According to G0W0@ωB97X-D3(BJ)//ωB97X-D3(BJ), gaseous Ta(iPr)Cl4 (name: tetrachloro(isopropyl)tantalum) (remark: not checked against measurements) has an E$_{B}$ of occupied level 1 (numbered from the HOMO, degenerate levels grouped) of 10.2 eV, an E$_{B}$ of occupied level 2 (numbered from the HOMO, degenerate levels grouped) of 11.0 eV, an E$_{B}$ of occupied level 3 (numbered from the HOMO, degenerate levels grouped) of 11.6 eV, an E$_{B}$ of occupied level 4 (numbered from the HOMO, degenerate levels grouped) of 12.1 eV, an E$_{B}$ of occupied level 5 (numbered from the HOMO, degenerate levels grouped) of 12.4 eV and an E$_{B}$ of occupied level 6 (numbered from the HOMO, degenerate levels grouped) of 12.8 eV.
According to HISS, F_i defect in amorphous In-Ga oxide, cation ratio In:Ga = 3:1 (mean over sites) (remark: a learned potential made the glass; not checked against measurements; a lower hop is often missed; one hop doesn't show how mobile it is) has a minimum single-hop activation energy for F migration, q = -1 of 0.99 eV.
According to harmonic transition-state theory on r²SCAN+rVV10//rev-vdW-DF2, BH$_{3}$* dissociation to BH$_{2}$* + H* on Cl/Ru(0001) with 6.9 Cl atoms/nm² (1.02 nm² cell) (remark: the same calculation in rev-vdW-DF2 missed its lab check on clean surfaces' barriers; the saddle has no imaginary mode on a rigid slab; the saddle is mainly another motion than the bond's breaking) has a log₁₀ of the forward rate constant k$_{f}$ (s⁻¹) at 200 °C of 11.7, a log₁₀ of the forward rate constant k$_{f}$ (s⁻¹) at 300 °C of 11.9, a log₁₀ of the forward rate constant k$_{f}$ (s⁻¹) at 400 °C of 12.1 and a base-10 logarithm of the per-site reverse rate constant in s⁻¹ at 300 °C and unit coverages of 7.9.
At the HSE06 hybrid DFT level, $\mathrm{Be_{Al}}$-$\mathrm{Mg_{Al}}$ in aluminum nitride (AlN) (charge 0, spin 1, about C1 symmetry, nucleus: Al with 4 N at 1.87 to 1.90 Å, 1.89 Å from the atom with the most spin) (remark: the isotropic part lacks core polarization) shows a ²⁷Al isotropic hyperfine coupling constant of -13.8 MHz and a ²⁷Al anisotropic hyperfine constant b (A∥ = a + 2b) of 0.55 MHz.
According to DFT (PBEsol), randomly placed In atoms on Si sites in titanium disilicide (TiSi$_{2}$) (Fddd, no. 70) (2.9 per 100 lattice sites, or 4% of the Si sites) has an electronic density of states at the Fermi energy, N(E$_{F}$) of 0.40 states/(eV atom).
At the DD-PBE0 on HSE06 geometries level, Hf on Al's site in theta-Al2O3 (C2/m) (charge 0, spin 1/2, on the Al site with 6 O at a mean 1.93 Å, about Cs symmetry, nucleus: Al with 4 O at 1.76 to 1.79 Å, 3.0 Å from the atom with the most spin, mean of 2 alike) (remark: the sign means little, as η is near 1) shows a ²⁷Al quadrupolar coupling constant of -5.08 MHz.
According to HISS, the H-decorated V_N near the interface between Si$_{3}$N$_{4}$ and the polar GaN surfaces (1.4 Å into the amorphous Si3N4 from interface 2, the N face, (000-1), of GaN against Si3N4) (remark: one site in one model; the passivant doesn't stay bonded at the defect; not checked against measurements) has a dissociation energy for release of a free H atom, defect charge q = +1 in both initial and final states of 1.37 eV.
According to r²SCAN ΔSCF on HSE06 geometries, a C atom (bonded to 1 N at 1.58 Å and 3 Si at 1.90 to 2.04 Å; bonded to the added N; 1.3 Å into the 4H-SiC from the interface at the Si face (0001) of 4H-SiC) at a Si dangling bond (backed by three C) with N in place of the Si (charge 0; 1.1 Å into the 4H-SiC from the interface at the Si face (0001) of 4H-SiC) in a stack of SiO2 on the polar faces of 4H-SiC (remark: atoms' shifts narrowly missed their lab check; one small model of the interface) has a C 1s binding energy shift with respect to the same atom without the defect of 1.39 eV.
At the HSE06 hybrid DFT level, V_As + F near the Al$_{2}$O$_{3}$/In$_{0.5}$Ga$_{0.5}$As(001) interface with cation termination (2.0 Å into the In0.5Ga0.5As from interface 1, the upper cation-terminated (001) face of In0.5Ga0.5As against Al2O3) (remark: one site in one model) shows a net spin magnetic moment in charge state -2 of 0.00 μB, a d(F–Ga), shortest bond of the F atom, q = -2 of 1.847 Å and an IAO charge of the F atom, charge state -2 of -0.52 e.
At the r²SCAN+rVV10 level, the etch step (*N)SiF3 + CHF3(g) → *N(CHF2) + SiF4(g) (CHF3 breaking the last Si-N back bond; once the site has reacted with 2 HF) on amorphous Si$_{3}$N$_{4}$ with F and NH surface densities of 4.3 and 4.3 nm⁻², respectively (at the Si that starts bonded to F at 1.57, F at 1.58, F at 1.58 and N at 1.67 Å, whose 1.67 Å bond breaks, 1.16 nm² cell) (remark: one patch of a glass that a learned potential made; one site of one small amorphous model; the surface is metastable, as it has a lower form) shows a Si-F distance at the transition state (a bond that the reaction forms) of 1.67 Å, a N-C distance at the transition state (a bond that the reaction forms) of 2.60 Å, a scissile F–C bond length in the transition structure of 2.79 Å and a scissile Si–N bond length in the transition structure of 1.80 Å.
At the r²SCAN on HSE06 geometries level, $\mathrm{La_{Zr}}$-$\mathrm{W_{Hf}}$ in ordered Hf$_{0.5}$Zr$_{0.5}$O$_{2}$ (Pc, no. 7) (polar orthorhombic phase, Hf and Zr in alternate (001) planes, charge -2, spin 3/2, about C1 symmetry, nucleus: O with 1 Hf at 2.05 Å, 1 W at 2.11 Å, 1 Zr at 2.18 Å and 1 La at 2.83 Å, 2.11 Å from the atom with the most spin) (remark: the sign means little, as η is near 1) shows a ¹⁷O quadrupole coupling constant of -1.92 MHz.
According to r²SCAN molecular dynamics, the recoil ejection of N from the surface of clean Cu(111) surface after addition of 1.5 N/nm² (kick along the outward normal to the N atom, which has 3 N-Cu bonds to the surface and is outermost, 0.66 nm² cell at 0 K, one trajectory after a recoil of 3.786 eV) has an out-of-plane kinetic energy of the nitrogen atom at 7.93 fs of 2.48 eV, an out-of-plane kinetic energy of the nitrogen atom at 18.96 fs of 1.08 eV, an out-of-plane kinetic energy of the nitrogen atom at 34.93 fs of 0.51 eV, an out-of-plane kinetic energy of the nitrogen atom at 54.58 fs of 0.30 eV and an out-of-plane kinetic energy of the nitrogen atom at 82.65 fs of 0.20 eV.